First-principles data

Crystal, System, Method, Remark, As 4p share of the extra electron's orbital in the relaxed anion [%], N 2p share of the extra electron's orbital in the relaxed anion [%], H 1s share of the extra electron's orbital in the relaxed anion [%], N 2s share of the extra electron's orbital in the relaxed anion [%], Share of the extra electron's orbital in the relaxed anion that lies outside the free atoms' occupied shells [%], Root-mean-square radius of the extra electron's orbital in the relaxed anion [Å]
gaseous AsH2(NMe2), name: (dimethylamino)arsine, ωB97M-V//ωB97X-D3(BJ), the ion is at best metastable, 58, 23, 5, 4, 9, 2.4